Calculated properties

According to r2SCAN, a Zn atom (bonded to 3 O and 1 H; to 4 O without the defect; 1.73 Å from the defect) at an O vacancy holding one H (charge +1; as H on metal; the missing O was bonded to 2 Ga and 1 Zn; nearest metals Ga at 1.6 Å, Ga at 2.0 Å, Zn at 2.5 Å, Zn at 3.1 Å and Zn at 3.3 Å) in amorphous Ga-Zn oxide (Ga:Zn = 1:1) (remark: not checked against measurements; a learned potential made the glass; without the cell's charged background, about 0.2 eV higher per unit of positive charge; with the core hole its sign may differ) has an initial-state Zn 1s core-level binding energy shift relative to the Zn average in the defect-free film of 0.93 eV and a Zn 1s binding energy shift in the initial-state approximation, relative to the same atom without the defect of 0.83 eV.